Computed values

chalcopyrite zinc germanium arsenide, tantalum at the zinc position, site fraction 1/8
functional: DFT (r2SCAN)
lattice constant a: 5.704 Å
c-axis lattice parameter: 11.28 Å
doped-site bond distance d_avg, averaged over the 4 nearest neighbours: 2.492 Å
volumetric strain based on volume per atom: 1.758 %

WMoPt2 (space group #6)
functional: MS1
density of states N(E) averaged over approximately E_F ± 0.4 eV: 0.743 states/eV per atom

Ba5Rh2Au (space group #69), nickel at the gold position, site fraction 1/4
functional: DFT (r2SCAN)
density of states N(E) averaged over approximately E_F ± 0.4 eV: 0.658 states/eV per atom

Au2Cu4Sn3Bi3 (space group #156), neutral boron at an interstitial site, 36-atom supercell
functional: DFT (PBEsol)
density of states N(E) averaged over approximately E_F ± 0.4 eV: 0.376 states/eV per atom

In5AlP4Sb2 (space group Pmm2), neutral Sb-on-In antisite (next to 3 P and 1 Sb), 24-atom cell
functional: DD-PBE0
net μ_spin per cell: 0.000 μB
highest spin moment of any atom: 0.000 μB

SnSiO4 (space group #65)
functional: B3LYP
calculated largest spacing between adjacent energy levels near the Fermi level: 4.216 eV
calculated occupied-unoccupied gap: 4.216 eV

CrMo3Fe16Rh4 (space group #215)
functional: MACE-MPA-0 (machine-learned potential)
formation energy per atom: -0.01 eV/atom

PdNi2P (space group #63)
functional: DFT (r2SCAN)
formation energy per atom: -0.49 eV/atom

MgCu2SiS2TeSe (space group #8)
functional: WC
calculated band gap: 0.92 eV

AuCoO2 (space group #166), (11-20) facet, 10.0-Å-thick slab
functional: hybrid DFT (HSE06)
electron affinity χ: 4.15 eV

Ni3Fe2Pt (space group #1)
functional: DFT (PBEsol)
net magnetization: 1.28 μB per atom

Sc4Ru3Pd (space group #123), neutral palladium vacancy, 32-atom supercell
functional: OFR2
density of states N(E) averaged over approximately E_F ± 0.4 eV: 0.626 states/eV per atom